Simulation summary

1. MoCl(OH) + O⁻ channel of DEA to gaseous MoOCl(OH): B2GP-PLYP-D3(BJ)//ωB97X-D3(BJ) (remark: not checked against measurements) reaction threshold energy from thermochemistry at 0 K 5.54 eV
2. the gas-phase dissociative electron attachment e⁻ + BH2(CF3) → BH(CF3)⁻ + H: B2GP-PLYP-D3(BJ)//ωB97X-D3(BJ) (remark: not checked against measurements; a ground state's spin is unsure) reaction threshold energy from thermochemistry at 0 K 3.38 eV
3. gas-phase reaction e + FeF(CO) → CO⁺ + FeF + 2e: PBE0-D3(BJ)//ωB97X-D3(BJ) (remark: not checked against measurements; a ground state's spin is unsure) reaction threshold energy from thermochemistry at 0 K 15.35 eV
4. gas-phase reaction e + GaCl2(OH2) → H2O⁺ + GaCl2 + 2e: PBE0-D3(BJ)//ωB97X-D3(BJ) (remark: not checked against measurements) reaction threshold energy from thermochemistry at 0 K 12.98 eV
5. the gas-phase dissociative ionization e⁻ + GeHMe2Cl → GeHMe2⁺ + Cl + 2 e⁻: PBE0-D3(BJ)//ωB97X-D3(BJ) (remark: not checked against measurements) reaction threshold energy from thermochemistry at 0 K 11.08 eV
6. gas-phase ion-pair formation e⁻ + IrMe(CO)3 → IrMe(CO)2⁻ + CO⁺ + e⁻: ωB97M-V//ωB97X-D3(BJ) (remark: not checked against measurements) reaction threshold energy from thermochemistry at 0 K 14.46 eV
7. the gas-phase dissociative electron attachment e⁻ + InBr → In + Br⁻: PBE0-D3(BJ)//ωB97X-D3(BJ) (remark: not checked against measurements) reaction threshold energy from thermochemistry at 0 K 0.60 eV
8. dissociative ionization of gaseous ReF by electron impact to give Re + F⁺ + 2 e⁻: B2GP-PLYP-D3(BJ)//ωB97X-D3(BJ) (remark: not checked against measurements; includes a large, rough spin-orbit shift; a ground state's spin is unsure) reaction threshold energy from thermochemistry at 0 K 21.79 eV
9. gas-phase dissociative electron attachment e⁻ + RhCp(CO)(PH3) → RhCp(PH3)⁻ + CO: ωB97M-V//ωB97X-D3(BJ) (remark: not checked against measurements; far from the other functionals) reaction threshold energy from thermochemistry at 0 K 1.28 eV
10. dissociative (e,2e) reaction of gas-phase CoOBr leading to neutral CoBr and the O⁺ ion: ωB97M-V//ωB97X-D3(BJ) (remark: not checked against measurements; unsure, as CCSD(T) disagrees) reaction threshold energy from thermochemistry at 0 K 17.58 eV
11. gas-phase dissociative ionization e⁻ + Ag(dmae) → Ag⁺ + dmae + 2 e⁻, dmae: 2-dimethylaminoethoxo: r2SCAN-D4//ωB97X-D3(BJ) (remark: not checked against measurements) reaction threshold energy from thermochemistry at 0 K 9.69 eV
12. the gas-phase dissociative ionization e⁻ + WOCl → WO + Cl⁺ + 2 e⁻: PBE0-D3(BJ)//ωB97X-D3(BJ) (remark: not checked against measurements; a ground state's spin is unsure) reaction threshold energy from thermochemistry at 0 K 17.69 eV
13. gas-phase dissociative electron attachment e⁻ + OEt → C2H5⁻ + O, parent molecule: ethoxyl radical: PBE0-D3(BJ)//ωB97X-D3(BJ) (remark: not checked against measurements; a structure keeps a stray imaginary mode) reaction threshold energy from thermochemistry at 0 K 4.38 eV
14. Br⁻ + ReBr4⁺ ion-pair channel of gas-phase ReBr5 under electron impact: B2GP-PLYP-D3(BJ)//ωB97X-D3(BJ) (remark: not checked against measurements) reaction threshold energy from thermochemistry at 0 K 6.65 eV
15. gas-phase dissociative electron attachment e⁻ + WO2(NEtMe)2 → WO(NEtMe)2 + O⁻: ωB97M-V//ωB97X-D3(BJ) (remark: not checked against measurements) reaction threshold energy from thermochemistry at 0 K 5.57 eV
16. e + SbOCl2 → Cl + SbOCl+ + 2e (dissociative ionization, gas phase): ωB97M-V//ωB97X-D3(BJ) (remark: not checked against measurements) reaction threshold energy from thermochemistry at 0 K 11.71 eV
17. gas-phase dissociative electron attachment e⁻ + ZnEt(SiMe3) → Zn(SiMe3)⁻ + C2H5: B2GP-PLYP-D3(BJ)//ωB97X-D3(BJ) (remark: not checked against measurements) reaction threshold energy from thermochemistry at 0 K 1.85 eV
18. gas-phase dissociative electron attachment e⁻ + MeSH → CH3 + SH⁻, parent molecule: methanethiol: PBE0-D3(BJ)//ωB97X-D3(BJ) (remark: not checked against measurements) reaction threshold energy from thermochemistry at 0 K 0.92 eV
19. e + AsH2(NCO) → H + AsH(NCO)+ + 2e (dissociative ionization, gas phase): CCSD(T)//ωB97X-D3(BJ) (remark: not checked against measurements) reaction threshold energy from thermochemistry at 0 K 11.46 eV
20. reaction InCl3(AsH3)(g) + e⁻ → InCl2(AsH3)⁻(g) + Cl(g): PBE0-D3(BJ)//ωB97X-D3(BJ) (remark: not checked against measurements) reaction threshold energy from thermochemistry at 0 K 0.80 eV
21. gas-phase dissociative ionization e⁻ + AlMe2(AsH3) → AlMe(AsH3)⁺ + CH3 + 2 e⁻: ωB97M-V//ωB97X-D3(BJ) (remark: not checked against measurements) reaction threshold energy from thermochemistry at 0 K 8.77 eV
22. dissociative ionization of gaseous Cd(OH) to Cd + OH⁺ + 2 e⁻ by electron impact: PBE0-D3(BJ)//ωB97X-D3(BJ) (remark: not checked against measurements) reaction threshold energy from thermochemistry at 0 K 14.31 eV
23. the gas-phase dissociative ionization e⁻ + NMe2Pr → CH3NCH2CH2CH3 + CH3⁺ + 2 e⁻, parent molecule: N,N-dimethylpropylamine: B2GP-PLYP-D3(BJ)//ωB97X-D3(BJ) (remark: this method's mean absolute error is over its lab check's limit) reaction threshold energy from thermochemistry at 0 K 12.94 eV
24. gas-phase dissociative electron attachment e⁻ + LaEtCl2 → LaEtCl + Cl⁻: B2GP-PLYP-D3(BJ)//ωB97X-D3(BJ) (remark: not checked against measurements) reaction threshold energy from thermochemistry at 0 K 1.86 eV